DFT results

We ran r2SCAN on Au2Ga2Bi [P63/mmc] and found that its calculated energy band gap is 0.00 eV. When MnFeS2 [Pna21] is calculated with r2SCAN, the calculated energy band gap is 0.38 eV. When tetragonal CsTlO2 [I-42d] is calculated with HSE06+D3, the calculated energy band gap is 1.89 eV. When orthorhombic Cs2HgSn [Cmcm] is calculated with PBE, the calculated energy band gap is 0.40 eV. Measurements on AgBiTe2 (rocksalt (B1), Fm-3m) find a band gap of 0.3 eV. We ran HSE06 on AgBiTe2 [P4/mmm] and found that its calculated energy band gap is 0.00 eV. When cubic K2NaAlF6 [Fm-3m] is calculated with GW (G0W0 from r2SCAN), the calculated energy band gap is 12.34 eV. We ran r2SCAN on PbGd4Se3 [I4/mmm] and found that its calculated energy band gap is 0.00 eV. When tetragonal SrCuF4 [I4/mcm] is calculated with HSE06, the calculated energy band gap is 5.54 eV. When Cs2KI3 [C2/m] is calculated with HSEsol, the calculated energy band gap is 4.81 eV. We ran r2SCAN on orthorhombic Pt2Be [Cmcm] and found that its calculated energy band gap is 0.00 eV. When cubic K2CdNiF6 [Fm-3m] is calculated with HSE06, the calculated energy band gap is 5.29 eV. We ran HSE06 on triclinic TaO2Cl2 [P-1] and found that its calculated energy band gap is 2.49 eV. In experiments on HgTe (F-43m), the band gap is 0.0 eV (300 K). We ran HSE06 on cinnabar HgTe [P3121] and found that its calculated energy band gap is 0.96 eV. We ran r2SCAN0 on monoclinic KBPO4F [Cc] and found that its calculated energy band gap is 9.45 eV. We ran HSE06 on cubic Li2CuAs [F-43m] and found that its calculated energy band gap is 1.44 eV. We ran r2SCAN on tetragonal OsGe2 [P4/mmm] and found that its calculated energy band gap is 0.00 eV. We ran DD-r2SCANH on orthorhombic Al2SiO4F2 [Fdd2] and found that its calculated energy band gap is 10.76 eV. We ran HSE06 on Li2CrO3 [Fddd] and found that its calculated energy band gap is 2.62 eV. When BaErCuSe3 [Cmcm] is calculated with HSEsol (remark: 4f levels left out), the calculated energy band gap is 1.64 eV. When Tl2AuNbO4 [P4/mmm] is calculated with HSE06, the calculated energy band gap is 1.55 eV. We ran r2SCAN+U on rhombohedral MgV4O5 [R3m] and found that its calculated energy band gap is 1.81 eV. We ran HSE06 on anticotunnite Li2S and found that its calculated energy band gap is 4.94 eV. We ran r2SCAN+D4 on hexagonal ScAlCO [P63mc] and found that its calculated energy band gap is 1.51 eV. When rhombohedral Cu3NbMoO7 [R3m] (non-spin-polarized) is calculated with PBE, the calculated energy band gap is 1.90 eV.